(111) face of molybdenum with one aluminum atom incorporated substitutionally in its first atomic layer | BEEF-vdW on rescaled rev-vdW-DF2 geometries (remark: the same calculation in rev-vdW-DF2 missed its lab check on pure metals) | substitution energy of Al for Mo relative to bulk Al and bulk Mo -1.22 eV | E_segr from a like site at 5.2 Å depth to this site (negative if exothermic) -1.09 eV
isolated neutral Br–Mo atom pair, lowest electronic state found, spin-unrestricted | scalar-relativistic MP2 (remark: unlike r2SCAN's) | net number of unpaired electrons at 1 Å 1 | net number of unpaired electrons at 1.5 Å 1 | net number of unpaired electrons at 1.6 Å 3
wurtzite Zn₀.₆₇Mg₀.₃₃O with aluminum substituted on 4.17% of cation sites and a compensating cation-vacancy concentration of 2.08% of cation sites, stress-free, one quasi-random Zn29Mg16Al2O48 cell, single domain | HSE06 hybrid DFT (remark: the same calculation in r2SCAN+rVV10 missed its lab check) | piezoelectric strain coefficient d33 13.1 pm/V | piezoelectric strain coefficient d31 -5.8 pm/V | piezoelectric strain coefficient d15 -8.9 pm/V | d33,f with in-plane substrate clamping, along c 7.19 pm/V
pre-reaction complex of the gas-phase ligand exchange TaF₅ + SiH₃N(CH₃)₂ → Ta(N(CH₃)₂)F₄ + SiH₃F, singlet | r²SCAN-D4//ωB97X-D3(BJ) (remark: not checked against measurements) | H(298 K) − ΣH(free reactants, 298 K) -114.7 kJ/mol
elementary step cyclo[C(CC)CCC(CH)CHCH]* → cyclo[C(C)CCC(CC)CHCH]* + H* on the Ru(101̄5) surface | rev-vdW-DF2 | breaking C-H bond distance at the TS 1.52 Å | rigid-slab imaginary frequency at the first-order saddle point, given as a positive number 895 cm⁻¹ | Bader charge on the adsorbate in the transition state (net) -1.87 e | zero-point vibrational energy correction to the forward reaction barrier -0.15 eV
reaction of [Co(H₂O)₆]²⁺ with NO₂⁻ in water to give [Co(NO₂)(H₂O)₄]⁺ and 2 H₂O, ligand, in any protonation state: nitrite | PBE0-D3(BJ)/SMD//B3LYP-D4 with 12 explicit outer waters (remark: the same calculation in ωB97M-V/SMD missed its lab check; the method's mean absolute error on like measurements is 2.2 log units) | log10 of the complex formation constant at 25 °C 3.0
gas-phase reaction Si(CH3)3(N(CH3)2) + Si(CH3)(OSiH3)3 → Si(CH3)4 + Si(OSiH3)3(N(CH3)2), second reactant: a molecular model of a methyl; surface modeled: a low-k organosilicate | PW6B95-D3(BJ)//ωB97X-D3(BJ) (remark: not checked against measurements) | enthalpy of reaction at 298 K -6.6 kJ/mol
bixbyite In2O3 (space group Ia-3), Si on In's site next to interstitial O, charge 0, spin 1/2, on the In site with 6 O at a mean 2.19 Å, about C1 symmetry, nucleus: In with 6 O at 2.09 to 2.29 Å, 2.25 Å from the atom with the most spin | r²SCAN on HSE06 geometries (remark: this charge is never the stable one; the isotropic part lacks core polarization) | Fermi contact hyperfine parameter a of ¹¹⁵In -68.7 MHz | ¹¹⁵In dipolar hyperfine coupling T (A∥ = A_iso + 2T) -2.22 MHz
gaseous SiH2(PH3), name: dihydrido(phosphine)silicon | binary-encounter-Bethe (BEB) theory on Hartree-Fock orbitals with an ωB97M-V threshold (remark: not checked against measurements) | maximum of the total ionization cross section σ_ion(E) for electron collisions 9.66 Å² | electron energy at which the ionization cross section peaks 55 eV
lutetium magnesium germanide (Lu₂MgGe₂) (space group P4/mbm, no. 127), r2SCAN structure | LAK + Boltzmann transport with a constant relaxation time (remark: the same calculation in r2SCAN missed its lab check on Hall coefficients for a constant mean free path) | ordinary RH (B ∥ a, B → 0, 295 K) -1.09 ×10⁻¹⁰ m³/C | initial slope dρ_H/dB of the ordinary Hall resistivity at 295 K for B ∥ c (negative if electron-like) 15.0 ×10⁻¹⁰ m³/C | orientation-averaged normal Hall coefficient at 295 K (low field, negative for n-type conduction) 4.29 ×10⁻¹⁰ m³/C
reaction Ti(N(CH3)2)* → Ti* + N(CH3)2* on Al-terminated γ-TiAl(110) | RPBE//rev-vdW-DF2 (remark: may include the slab's own magnetism) | Ea from the adsorbed reactant 1.02 eV
clean RuAl(110), C atom (bonded to 3 H and N; one of 6 alike) of intact adsorbed Al(NMe2)3, coverage 1.00 per nm² | RPBE ΔSCF on r²SCAN+rVV10 geometries (remark: its lab check passed, but had no case like this) | C 1s BE (vs. EF, one-point calibration to experiment) 285.46 eV
Al₂Sc intermetallic (space group Fd3̄m, no. 227), Alᵢ defect, Al-Al dumbbell on Al's site, oriented about ⟨01-1⟩ | PBEsol + dilute-defect thermodynamics with r²SCAN vibrations (remark: not checked against measurements) | log10 of the equilibrium defect site fraction (per lattice site) at 400 °C, on-stoichiometry -25.2 | log10 of the equilibrium defect site fraction (per lattice site) at 400 °C, 0.2 at.% Al excess -22.9 | log10 of the equilibrium defect site fraction (per lattice site) at 400 °C, 0.2 at.% Sc excess -27.5
c-silicon, Siᵢ–Sn_Si complex, net spin 0 μB at charge +2 and 1 μB at charge +1 | HISS (remark: one charge is never the lowest (negative U); such values missed their lab check) | FWHM at 0 K of the luminescence from hole capture by a centre of charge +1 0.21 eV
Σ3 (112)[1-10] symmetric tilt grain boundary in rock-salt TiN | RPBE (remark: not checked against measurements) | separation work 2.38 J m⁻²
dissociative electron attachment to gas-phase TaO(OH) yielding Ta(OH)⁻ + O | r²SCAN-D4//ωB97X-D3(BJ) (remark: not checked against measurements) | 0 K thermochemical limit for the reaction 7.84 eV